First-principles data

compound  space group  system  theory  remark  result
anatase (TiO2)_8 containing 2 substitutional Ge at Ti positions  -  one quasi-random arrangement, no external stress, C2/m space group, axes of the anatase parent cell with a ≤ b, single-domain fixed-cell response at 0 K  r²SCAN+rVV10 with PBEsol's Born charges and ε∞  this method missed its lab check  isotropic average of the static dielectric tensor 30.2; zero-frequency relative permittivity along a 33.2; static permittivity in the b direction 35.2; static dielectric tensor component εcc 22.0
SiC  P63mc  Ti on Si's site at the C core of the basal 90° Shockley partial, 4H polytype, Burgers vector 1/3⟨1-100⟩, line along ⟨11-20⟩, glide plane (0001), core structure: glide set, with the single-period reconstruction, one defect per 12.3 Å of line  r2SCAN meta-GGA  -  shortest interatomic distance from Ti in the bulk crystal (charge state 0) 2 Å; Löwdin atomic charge on Ti in the bulk (q = 0) 1.18 e; relaxation volume in the bulk, charge state 0 5.3 Å^3
CCHCC* decomposition to CHC* + C2* on an Si-terminated PtSi(011) slab with axes labelled so that b < a < c  -  -  harmonic transition-state theory on optB88-vdW//rev-vdW-DF2  the same calculation in rev-vdW-DF2 missed its lab check on barriers  decadic logarithm of the forward rate coefficient in s⁻¹ at 200 °C -7.9; decadic logarithm of the forward rate coefficient in s⁻¹ at 300 °C -4.2; decadic logarithm of the forward rate coefficient in s⁻¹ at 400 °C -1.5; 300 °C reverse rate constant per site at unit coverages, log10(k/s⁻¹) 5.7
diamond-cubic Ge (Fd-3m) with 3.12% of its atoms replaced by Sb (1.4×10²¹ cm⁻³)  -  neutral dopants in a periodic supercell, undoped r2SCAN lattice parameters  r2SCAN meta-GGA  not checked against measurements; rough, as the carriers share unlike valleys  theoretical bandgap variation arising from impurity-induced lattice strain alone -0.075 eV
Nb4N3  I4/mmm  vacancy-mediated Co diffusion, at a Nb lattice site with a paired Nb vacancy, rich limits bounded by the pure elements or by spontaneously forming vacancies, no competing compounds included  optB86b-vdW on r²SCAN geometries  the same calculation in r2SCAN missed its lab check; a lower path may be missing; diffusion in real samples may be far faster  Nb-rich activation energy for diffusion via equilibrium vacancies 4.88 eV; N-rich activation energy for diffusion via equilibrium vacancies 2.86 eV
reaction Ti(cyclo[CCHCHCHCH])Cl3* → TiCl3* + cyclo[CCHCHCHCH]* on Si-terminated TiSi(210) (axes b < c < a)  -  -  harmonic transition-state theory on r²SCAN+rVV10//rev-vdW-DF2  the same calculation in rev-vdW-DF2 missed its lab check on barriers; a bond is so stretched that an adsorbate may be little more than its pieces  decadic logarithm of the forward rate coefficient in s⁻¹ at 200 °C 11.0; decadic logarithm of the forward rate coefficient in s⁻¹ at 300 °C 11.4; decadic logarithm of the forward rate coefficient in s⁻¹ at 400 °C 11.6
gaseous VOCl  -  name: chlorooxovanadium  B2GP-PLYP-D3(BJ)//ωB97X-D3(BJ)  not checked against measurements; spin-contaminated; an electronic state is unsure  vertical ionization potential 9.77 eV
one Li atom on free-standing graphene with a six-atom hole (one ring) whose 6 rim atoms are replaced by O  -  where it lands, in a periodic sheet of 66 atoms  r²SCAN+rVV10  -  work function on the adatom side of the sheet 3.11 eV
half-reaction [Mo(OH)3(H2O)3]⁺(aq) + e⁻ → [Mo(OH)3(H2O)3](aq)  -  -  PBE0-D3(BJ)/SMD//B3LYP-D4 with no outer waters and a literature proton hydration energy  the same calculation in ωB97M-V/SMD missed its lab check; the method's mean absolute error on like measurements is 0.38 V  standard half-cell reduction potential versus SHE -0.75 V
amorphous TiO2 surface bearing 4.1 OH groups per nm²  -  reaction O-H* + TiCl4 → O-TiCl3* + HCl at a full inhibitor layer of butanethiol (bound by BuSH + OH* → C4H9S* + H2O; 2.7 per nm²), less one molecule per cell,, supercell area of 1.46 nm²  rev-vdW-DF2//r²SCAN+rVV10  not checked against measurements; a higher saddle may lie on the way; an unconfirmed saddle; one patch of a glass that a learned potential made  TS energy relative to separated reactants -0.46 eV; activation barrier from the adsorbed state 0.79 eV; change in transition-state energy on inhibition, inhibited minus uninhibited, most favourable site on each surface 0.34 eV
rhodium adatom on the mixed aluminum–rhodium termination of CsCl-type RhAl(211)  -  surface reconstruction not considered  r²SCAN + transition-state theory with r²SCAN vibrations  this method missed its lab check on pure metals' adatoms; a lower path may exist; uses lower magnetic states in which it wasn't relaxed; this ideal face wouldn't be stable in equilibrium  log10 of the surface-defect hopping diffusivity in cm²/s at 300 °C, transverse to [01-1] -20.6; log10(δD_s / cm³ s⁻¹) at 100 °C across [01-1], stoichiometric crystal -54.3; log10(δD_s / cm³ s⁻¹) at 300 °C across [01-1], stoichiometric crystal -38.1; log10(δD_s / cm³ s⁻¹) at 400 °C across [01-1], stoichiometric crystal -33.5
cubic ZnS  -  H(i) migration, path: the lowest for long-range travel, charge +1  HSE06 hybrid DFT  not checked against measurements  migration energy barrier 0.70 eV; pressure derivative of the migration barrier, dE_m/dP -5.8 Å^3; lowest slope of migration energy vs. tensile biaxial strain in the (001) plane among hop orientations 1 meV/%; maximum ∂Em/∂ε_biax over orientations, (001) plane, tensile strain positive 65 meV/%; (∂Em/∂ε)_min over orientations, uniaxial stress along [110], tension positive 1 meV/%; maximum strain derivative of the migration barrier over orientations, uniaxial stress along [110] (tensile strain positive) 61 meV/%
polar orthorhombic (Pca21) ZrO2 with Co on 6.25% of the cation sites and compensating vacancies on 3.12% of the O sites  -  stress-free, one quasi-random Zr30Co2O62 cell, uniform polarization reversal through the tetragonal structure  DFT (PBEsol)  not checked against measurements; probably an upper bound  switching barrier Eb 23.4 meV per formula unit
NaBa2O  Cmme  after r2SCAN structural relaxation, unit cell with a < c < b  r²SCAN + SOC  without dispersion, so weakly bound layers or chains may lie too far apart  areal ballistic conductance for transport normal to the (001) plane 0.142 ×10¹⁵ S/m²; areal ballistic conductance for transport normal to the (100) plane 0.176 ×10¹⁵ S/m²; areal ballistic conductance for transport normal to the (010) plane 0.196 ×10¹⁵ S/m²; areal ballistic conductance for transport normal to the (110) plane 0.190 ×10¹⁵ S/m²; areal ballistic conductance for transport normal to the (101) plane 0.177 ×10¹⁵ S/m²; areal ballistic conductance for transport normal to the (011) plane 0.176 ×10¹⁵ S/m²
Pca2₁ Hf0.5Zr0.5O2 with 6.25% Al on cation sites, compensated by vacancies on 1.56% of O sites  -  epitaxial constraint: polar phase (111), biaxial strain +3%, orientation of lowest energy for this phase, 1 SQS, Hf15Zr15Al2O63  DFT (PBEsol)  not checked against measurements; the best-oriented polar phase is strongly distorted  E − E(monoclinic film) 39.0 meV per formula unit
loss of H⁻ from GeH2F2 on gas-phase electron attachment to leave neutral GeHF2  -  -  PBE0-D3(BJ)//ωB97X-D3(BJ)  not checked against measurements  thermochemical threshold Eth(0 K) 2.81 eV
gas-phase reaction SnCl3(OtBu) → SnCl3(OH) + Me2C=CH2  -  -  transition-state theory on r²SCAN-D4//PBE0-D3(BJ)  not checked against measurements  common logarithm of the unimolecular rate coefficient in the high-pressure limit (s⁻¹), 200 °C -6.6; common logarithm of the unimolecular rate coefficient in the high-pressure limit (s⁻¹), 300 °C -2.9; common logarithm of the unimolecular rate coefficient in the high-pressure limit (s⁻¹), 400 °C -0.3
carbon-depositing step CCHCHCHCCHC* → CHCCHCHCHC* + C* on the (111) face of iridium  -  -  r²SCAN+rVV10//rev-vdW-DF2  not checked against measurements  reaction energy relative to isolated adsorbed species, without coadsorbate interactions 0.08 eV
reaction of HfI4 with N2H4 to form Hf(NH2NH)I3 and HI in the gas phase  -  -  CCSD(T)//ωB97X-D3(BJ)  the same calculation in ωB97M-V missed its lab check on activation energies; the saddle lies below the separated products; its basis overbinds saddles with such heavy atoms, so the barrier is probably too low  activation enthalpy ΔH‡ at 298 K for the singlet pathway from isolated reactants -10.1 kJ mol⁻¹
slab of AlN(0001) with NH3 on one quarter of the topmost Al atoms and NH2 on all the others  -  etch step *Al + *NH2 + HI(g) → *Al-I + NH3(g) (HI turning NH2 into NH3), in-plane cell area of 1.00 nm²  RPBE//r²SCAN+rVV10  not checked against measurements; other bonds change too; the polar slab has an unscreened field  relative energy of the separated products (separated reactants = 0) 1.08 eV
Si(100)-(2×1) with two H per dimer, one on each dimer atom  -  reaction Si-H* + Hacac → Si-acac* + H2 (Hacac = acetylacetone (enol)), 1.18 nm² surface unit cell, gas-phase pressure of 10 Pa  transition-state theory on HSE06-D3(BJ)//r²SCAN+rVV10  not checked against measurements  log10(k_des/s⁻¹) of the gaseous product at 250 °C 12.4
unsupported (001) nanosheet comprising 4 cationic layers of t-Hf0.5Zr0.5O2 (P42/nmc)  -  Miller indices referred to a 3.6 × 3.6 × 5.2 Å cell, alternating Hf and Zr planes, 2 O each replaced by 2 F per surface per 26 Å² cell  r²SCAN+rVV10  not checked against measurements; the film left that phase as it relaxed, and what it became depends on the search  cation layer 1–2 spacing (surface layer = 1, avg. of both sides) 2.562 Å; cation layer 2–3 spacing (surface layer = 1, avg. of both sides) 2.534 Å
the reaction C2* → 2 C* on Rh(111)  -  -  harmonic transition-state theory on RPBE//rev-vdW-DF2  -  decadic logarithm of the forward rate coefficient in s⁻¹ at 200 °C 2.0; decadic logarithm of the forward rate coefficient in s⁻¹ at 300 °C 3.9; decadic logarithm of the forward rate coefficient in s⁻¹ at 400 °C 5.2; 300 °C reverse rate constant per site at unit coverages, log10(k/s⁻¹) -1.5
otherwise clean GaN(10-10)  -  reaction H2(g) + CH3* → H* + CH4(g) (exchange with a surface group; the molecule's H atom bonds to the surface group's C atom, and the rest of the molecule stays on the surface) at a surface Ga atom, a neighbouring N bears H, 1.32 nm² cell  r²SCAN+rVV10  -  zero-point vibrational energy (ZPVE) correction to the barrier height, measured from the adsorbed state -0.01 eV; zero-point energy correction to the transition-state energy relative to the separated reactants 0.09 eV; ZPE(adsorbed state before reaction) − ZPE(separated reactants) 0.10 eV; ZPE contribution to the overall reaction energy, with reactants and products both at infinite separation 0.15 eV
clean TiN(100)  -  reaction MoOCl4 → MoOCl3* + Cl* at a full inhibitor layer of acetylacetone (enol) (bound by Hacac → C5H7O2* + ½ H2; 3.4 per nm²), 1.78 nm² surface unit cell, gas-phase pressure of 10 Pa  transition-state theory on r²SCAN+rVV10  not checked against measurements; a product has no bond to the surface, and might desorb; each molecule is taken to wait as the bound ion; its electronic state is in doubt; the adsorbed precursor is ionized, so this holds only at about one per cell; the product can fall back, so it assumes a further step that takes 1 s; with estimated vibrations  log₁₀ of the net reaction rate per surface site (s⁻¹) at 250 °C, side reactions ignored -6.0; log₁₀ of the net reaction rate per surface site (s⁻¹) at 400 °C, side reactions ignored -5.1; log₁₀ of the net reaction rate per surface site (s⁻¹) at 550 °C, side reactions ignored -4.5
Al(C2H5)3 surface species on an Al3Ta(110) slab with aluminum termination  -  -  detailed balance with unit sticking on r²SCAN+rVV10//rev-vdW-DF2  the same calculation in rev-vdW-DF2 missed its lab check on binding energies; some starts fell apart, so it may be short-lived  log10(kd/s⁻¹) for desorption at 200 °C 2.5; log10(kd/s⁻¹) for desorption at 300 °C 5.4; log10(kd/s⁻¹) for desorption at 400 °C 7.3
the second transition state in the aqueous cleavage of the Si-C bond of SiF3-CH2CH2SiH3 (a cluster model of SiC or SiCO) by water  -  3 further explicit waters, in pure water, associative path; at this point: Si-C breaks and 3 H transfers  ωB97M-V/SMD//B3LYP-D4  -  Si(central)–C(leaving) Wiberg index 0.43; partial charge on the central Si from IAO population analysis 1.98 e; IAO charge q(C) of the leaving atom -0.68 e
gas-phase reaction BiH2Cl → BiH + HCl  -  -  ωB97M(2)//ωB97M-V  not checked against measurements; the products need a change of spin  single-step enthalpy barrier at 298 K 144.3 kJ mol⁻¹
[Ta(HCO3)(OH)4(H2O)] in aqueous solution  -  octahedral, singlet, ligand bound by 1 O, protonated at O; ligand, in any protonation state: carbonate  ωB97M-V/SMD//B3LYP-D4 with 12 explicit outer waters  -  total intrinsic atomic orbital (IAO) charge on the outer waters 0.18 e
Cu2Al3  P-3m1  off-center Cl on Cu's site  DFT (PBEsol)  not checked against measurements  defect formation energy relative to the lowest-energy Cl site at the Cu-rich limit where a native defect becomes spontaneous 0.03 eV; defect formation energy relative to the lowest-energy Cl site at the Al-rich limit where a native defect becomes spontaneous 0.00 eV; ΔEf relative to the most stable Cl site (midpoint chemical potentials) 0.00 eV
gas-phase reaction H2O + SiCl(OSiH3)3 → HCl + Si(OH)(OSiH3)3  -  second reactant: a molecular model of a chloride; surface modeled: silica  ωB97X-D3(BJ)  -  H–O bond distance (reacting bond, first reactant) 0.96 Å; first-reactant Mayer bond order for the H–O bond that undergoes reaction 1.00; d(Si–Cl) of the reacting bond in the second reactant 2.06 Å; MBO of the reacting Si–Cl bond in reactant 2 1.12; Hirshfeld charge q(Si) at the reaction centre of the second reactant 0.57 e
(10-14)[1-210] symmetric tilt grain boundary in AlB2-type TiB2  -  -  r2SCAN meta-GGA  -  closest B-B approach 1.72 Å; nearest-neighbor B-Ti distance (shortest) 2.22 Å; closest Ti-Ti approach 2.69 Å